{"compound": "(0 1 0) monoclinic Ga2SSeTe surface", "space_group": "Cm, monoclinic", "system": "9.7 Å thick", "method": "MS1", "remark": "doubtful: it includes the strain energy of another functional's geometry", "surface energy [J/m²]": 0.25}
{"compound": "monoclinic CoCrS2Br2", "space_group": "P2_1/m, monoclinic", "method": "r²SCAN+rVV10", "volume [Å³ per atom]": 20.9}
{"compound": "YCuMoWO8", "space_group": "P1", "method": "HSE06", "remark": "doubtful: it includes the strain energy of another functional's geometry", "energy of mixing from YCuW2O8 and YCuMo2O8 in the P-1 structure [meV/atom]": 2.178}
{"compound": "Mg3Ir3ZnGa2", "space_group": "P-62m", "system": "Pt substituting for Ir, 1 in 9", "method": "LDA", "density of states within about 0.4 eV of the Fermi level [states/eV per atom]": 0.299}
{"compound": "tetragonal CdAs2", "space_group": "I4_122, tetragonal", "system": "Ru(Cd) center, on 1 of 8 sublattice sites", "method": "PBEsol", "remark": "doubtful", "substitution energy [eV]": 2.17}
{"compound": "SiTe", "space_group": "Cmc21", "system": "sheet, 2 layers", "method": "SCAN+rVV10", "cleavage energy [J/m²]": 0.28}
{"compound": "hexagonal ZrAuGa", "space_group": "P6_3mc, hexagonal", "method": "r²SCAN+SOC", "density of states within about 0.2 eV of the Fermi level [states/eV per atom]": 0.284}
{"compound": "trigonal BaIrPdO6", "space_group": "P312, trigonal", "method": "MACE-MPA-0 (machine-learned potential)", "remark": "without LO-TO splitting", "top optical phonon [cm⁻¹]": 607}
{"compound": "(1 0 0) orthorhombic CoPSe surface", "space_group": "Pca2_1, orthorhombic", "system": "11.0 Å thick", "method": "r²SCAN+rVV10", "ionization potential [eV]": 5.26}
{"compound": "(11-20) hexagonal LaPdAs surface", "space_group": "P6_3/mmc, hexagonal", "system": "6.5 Å thick", "method": "r²SCAN", "mean distance to the nearest neighbour [Å]": 2.689, "distance between the film's outermost nuclei [Å]": 4.667, "shortest distance between two atoms [Å]": 2.485}
{"compound": "CuHfNS", "space_group": "R-3m", "system": "(11-20) surface, 3.6 Å film", "method": "PBEsol", "electron affinity [eV]": 4.42}
{"compound": "2H-SnS2", "space_group": "P-3m1", "system": "Ca substituting for Sn, 1 in 9", "method": "r²SCAN+D3(BJ)", "lattice constant a [Å]": 3.724, "lattice constant c [Å]": 5.642, "mean distance from the doped site to its 6 nearest neighbours [Å]": 2.737, "change in volume per atom [%]": -1.830}
{"compound": "tetragonal Ru5Co4Ni", "space_group": "P4/m, tetragonal", "method": "PBEsol", "remark": "doubtful", "net moment [μB per atom]": 0.35}
{"compound": "(1 0 0) tetragonal Zr2InAl surface", "space_group": "I-4m2, tetragonal", "system": "8.3 Å thick", "method": "r²SCAN+D3(BJ)-ATM", "surface energy [J/m²]": 1.85}
{"compound": "monoclinic Sr2Ca6Si3Ge", "space_group": "Pm, monoclinic", "method": "N12", "energy of mixing from SrCa3Ge2 and SrCa3Si2 in the Pmc21 structure [meV/atom]": 0.560}
{"compound": "tetragonal MgCo2B2", "space_group": "I4/mmm, tetragonal", "method": "r²SCAN", "volume [Å³ per atom]": 9.6}